We ran DFT-PBEsol on the band of the bend of OH bonded to Si (the lower in wavenumber of 2 such; one mode per cell) at the reacting site before the step Mo(CO)6 → Mo(CO)5* + CO on (101) surface of α-cristobalite SiO₂ with 4.9 Q³ silanols/nm² (cell area 1.6 nm²) (remark: not checked against measurements) and found that its I_IR per cell (E ⊥ surface) is 69 km/mol.

When the transition state of the gas-phase silylation MoH2Cp2 + Si2H6 → MoH(SiH3)Cp2 + SiH4 (on the S = 0 spin surface) is calculated with ωB97X-D3(BJ), the d(Mo–H) of the breaking bond is 1.74 Å, the order of the breaking molybdenum-hydrogen bond from Mayer analysis is 0.44, the interatomic distance of the Si–Si bond undergoing cleavage is 2.70 Å, the MBO(Si–Si) for the bond being broken is 0.55, the Mo···Si separation in the nascent bond is 2.76 Å and the Mo–Si Mayer bond order (forming bond) is 0.58.

We ran DFT-r2SCAN on hafnium-site nickel in monoclinic HfO₂ (net magnetization 2 μB (q = -2), 1 μB (q = -3)) (remark: this method missed its lab check) and found that its triple acceptor level (2-/3-) above E_v is 4.48 eV and its triple acceptor level (2-/3-) below E_c is 0.11 eV.

We ran HSE06 ΔSCF on r²SCAN+rVV10 geometries on a surface O atom (bonded to 2 Zn, and to Si of the adsorbate; accepting an H bond from O; 0.8 Å below the adsorbate-free surface's top heavy atom) beside intact adsorbed SiF4 on a-InGaZnO₄ with OH coverage of 6.9 nm⁻² (areal coverage of 0.86 per square nanometer) (remark: its lab check passed, but had no case like this; one small patch, and a learned potential made the glass; the surface is metastable, as it has a lower form; a bond of the surface opens) and found that its oxygen 1s ionisation energy referred to the adsorbate-free surface's vacuum level after calibration against a single measured line is 536.28 eV and its XPS chemical shift of O 1s from the substrate component is 1.74 eV.

When H_i in a-In-Ga-Zn-O (In:Ga:Zn = 1:1:2) (mean over samples, Fermi level at the conduction band minimum, against ½H₂) is calculated with DFT-r2SCAN (remark: a learned potential made the glass; not checked against measurements), the ΔE_f of the most stable configuration among the sites, q = +1 is -1.16 eV and the formation energy at the energetically preferred site for net charge -1, taking only the hydride form for the -1 state is 0.78 eV.

When the reaction Al(N(CH3)2)(EtCp)* → Al(EtCp)* + N(CH3)2* on Al/Ir-terminated IrAl(110) is calculated with r²SCAN+rVV10//rev-vdW-DF2 (remark: this method puts whole depositions too far uphill), the reaction energy with each species adsorbed separately is 0.40 eV.

When wurtzite GaN with Lu on 8.33% of the cation sites (stress-free, one quasi-random Ga44Lu4N48 cell) is calculated with DFT-PBEsol (remark: not checked against measurements), the cell parameter a is 3.226 Å and the lattice constant c is 5.214 Å.

We ran DFT-r2SCAN on an O atom (bonded to 2 Hf at 2.11 to 2.36 Å and 3 Ti at 2.12 to 2.38 Å; 1.4 Å outside the electrode's outer plane) in a stack of monoclinic HfO2(001) between TiN(111) electrodes (remark: one small model of the interface) and found that its Bader partial charge q of oxygen (ground state) is -1.48 e.

We ran DFT-PBEsol on the band of the symmetric Si-H stretch of SiH2 bonded to C and Si (one mode per cell) at the reacting site after the step SiH3CH3(g) → SiH2CH3* + H* (at an adatom and the nearest rest atom (bare Si and bare Si)) on clean Si(111)-2×2 with adatoms (1.5 nm² cell) (remark: the product may have lower forms) and found that its harm. freq. is 2109 cm⁻¹.

When the gas-phase dissociation Ir(O2CH)3 → Ir(O2CH)2 + O2CH is calculated with ωB97M-V//ωB97X-D3(BJ) (remark: not checked against measurements), the D_0 is 3.42 eV.

We ran rev-vdW-DF2 on the reaction Ir(cyclo[C(CHCH3)CHCHCHCH])* → Ir* + cyclo[C(CHCH3)CHCHCHCH]* on Si-terminated IrSi(011) (axes b < a < c) (remark: this method puts whole depositions too far uphill) and found that its reaction energy with each species adsorbed separately is 1.52 eV.

We ran rev-vdW-DF2 on the reaction of adsorbed cyclo[C(CH₂CH₃)(O)CHCHCHCHCH] with adsorbed O to adsorbed cyclo[C(CH₂CH₃)(O)CCHCHCHCH] and OH on Mo(321) (remark: not checked against measurements) and found that its reaction energy with each species adsorbed separately is 0.47 eV.

We ran DFT-r2SCAN on a hydrogen substitutional in C (space group Fd-3m) (remark: the spin is unsure) and found that its number of singly occupied orbitals in the +1 charge state is 0.0, its number of singly occupied orbitals in the 0 charge state is 1, its number of singly occupied orbitals in the -1 charge state is 2, its number of singly occupied orbitals in the -2 charge state is 1, its on-site magnetic moment of H in the 0 charge state, integrated over the PAW sphere is 0.00 μ_B and its on-site magnetic moment of H in the -1 charge state, integrated over the PAW sphere is 0.00 μ_B.

We ran r²SCAN+rVV10 on hexafluoroacetylacetone (enol) adsorbed on amorphous Si3N4 with 4.3 NH2 and 4.3 NH per nm² (non-dissociative adsorption, θ = 0.86 nm⁻²) (remark: one small patch, and a learned potential made the glass; the surface is metastable, as it has a lower form; at best metastable, as a reacted form is lower in r2SCAN+rVV10) and found that its distortion energy of the surface on adsorption is 0.04 eV, its deformation energy of the adsorbate is 0.09 eV, its E_int between the deformed adsorbate and surface is -0.92 eV and its adsorption energy contribution from nonlocal vdW correlation is -0.54 eV.

When the reaction CCHCH₂CHCCH₂CH₂CHO* + O* → CCHCH₂CCCH₂CH₂CHO* + OH* on the Ru(0001) surface is calculated with optB88-vdW//rev-vdW-DF2 (remark: the same calculation in rev-vdW-DF2 missed its lab check), the energy barrier measured from the isolated adsorbed reactants is 1.35 eV.

We ran ωB97M-V/SMD//B3LYP-D4 with 12 explicit outer waters plus a DLPNO-CCSD(T) correction found without them on the aqueous ligand substitution [Bi(NH₃)₂(H₂O)₆]³⁺ + NH₃ → [Bi(NH₃)₃(H₂O)₃]³⁺ + 3 H₂O (remark: the same calculation in ωB97M-V/SMD missed its lab check; the method's mean absolute error on like measurements is 2.3 log units) and found that its base-10 logarithm of the binding constant K at 25 °C is 1.9.